DFT results

clean Si(001)-2×1, band of the rock of AsH2 bonded to Si (one mode per cell) at the reacting site after the step AsH3(g) → AsH2* + H* (at neighbouring atoms of two dimers in one row (bare Si and bare Ge)), 2.4 nm² cell | rev-vdW-DF2 (remark: the product may have lower forms) | harmonic wavenumber: 604 cm-1